DFT results

* MgHg2Te3 [P3m1]: a fit to the RPA's screening (on r²SCAN's bands) inverse range of the screening 1.10 Å⁻¹